amorphous InGaZnO_x (In/Ga/Zn molar ratio 1/1/2), O atom (bonded to 2 In and 2 Zn; 2.92 Å from the defect) at interstitial H (charge -1; as a hydroxyl; nearest metals Zn at 2.4 Å, Zn at 2.4 Å, Zn at 2.5 Å, Ga at 2.8 Å and In at 3.0 Å); r²SCAN (remark: not checked against measurements; a learned potential made the glass; it may ionize in a larger cell; metals trap two of the electrons, and in HSE06 such forms are almost never as stable as charge +1; without the cell's charged background, about 0.2 eV higher per unit of positive charge; with the core hole its sign may differ); initial-state O 1s binding-energy shift (relative to its element's mean in the defect-free film) 0.04 eV; initial-state O 1s binding-energy shift (relative to the same atom without the defect) -0.25 eV
Pt (space group Fm-3m), freestanding 0.39 nm (100) film, 2 ML, T = 300 K, I ∥ [001]; PBEsol + non-self-consistent spin-orbit coupling (remark: not checked against measurements); ballistic conductance per width 6.82 G₀/nm; ballistic conductance per cross-sectional area 1.35 ×10¹⁵ S/m²; ratio to the bulk's ballistic conductance per area 0.766; ratio to the bulk's conductivity (at the same constant relaxation time) 0.522
bare W(100), one impact of a neutral 8 eV He atom, incident along the normal, on a line that passes 0.53 Å from W at the top and 1.73 Å from W 1.5 Å below the top, slab at 0 K, depths below the host's highest atom, negative above it; r2SCAN molecular dynamics (remark: one trajectory, not a mean); distance from the projectile to its nearest atom (at 0.7 fs) 3.51 Å; distance from the projectile to its nearest atom (at 4 fs) 2.87 Å; distance from the projectile to its nearest atom (at 7.3 fs) 2.24 Å; distance from the projectile to its nearest atom (at 10.7 fs) 1.61 Å; distance from the projectile to its nearest atom (at 13.8 fs) 1.26 Å; distance from the projectile to its nearest atom (at 16.5 fs) 1.47 Å
reaction TiOF(g) + e⁻ → TiO⁺(g) + F⁻(g) + e⁻; PBE0-D3(BJ)//ωB97X-D3(BJ) (remark: not checked against measurements); thermochemical threshold energy at 0 K 9.42 eV